According to PBEsol+SOC, the (101̄0) face of Li₃CeSb₂ (space group No. 164) (7.9 Å film) has a largest local spin magnetic moment μ_spin of 0.781 Bohr magnetons and a max. abs. orbital moment on a single atom of 0.850 Bohr magnetons.
According to GGA-PBEsol, the (001) surface of CuZrF6 (space group C2/m) (12.4 Å film) has a largest local spin magnetic moment μ_spin of 0.790 Bohr magnetons.
According to HSE, Hf₃Zr₄VN₈ (space group No. 166) has a largest local spin magnetic moment μ_spin of 2.094 Bohr magnetons.
According to HISS, SrMnZrN₃ (space group No. 11) has a largest local spin magnetic moment μ_spin of 2.458 Bohr magnetons.
According to r2SCAN+D4, a neutral P vacancy (site 6 of 6) in InGaAl4P6 (space group P3m1) (36-atom cell) has a largest local spin magnetic moment μ_spin of 0.101 Bohr magnetons.
According to r²SCAN, HfMnO₄ (space group No. 13) (remark: not the ground state) has a largest local spin magnetic moment μ_spin of 2.574 Bohr magnetons.
At the HISS level, O substituting for F in KFeF3 (space group Pm-3m) (16.7% O) (remark: doubtful: the result may have an error that comes from the set-up or the analysis) shows a largest local spin magnetic moment μ_spin of 3.864 Bohr magnetons.
According to optPBE-vdW, MgV₄S₈ (space group No. 216) has a largest local spin magnetic moment μ_spin of 1.446 Bohr magnetons.
According to SCAN, HfTiBr₆ (space group No. 162) (remark: doubtful) has a largest local spin magnetic moment μ_spin of 0.943 Bohr magnetons.
According to r²SCAN, Fe substituting for Cr (site 1 of 2) in HfNb₂Cr₂N₅ (space group No. 160) (1 in 8) has a largest local spin magnetic moment μ_spin of 3.366 Bohr magnetons.
According to r²SCAN, MgSc2MoO6 (space group R3) has a largest local spin magnetic moment μ_spin of 1.227 Bohr magnetons.
At the v2-sregTM level, MgMn₅Se₆ (space group No. 189) shows a largest local spin magnetic moment μ_spin of 4.417 Bohr magnetons.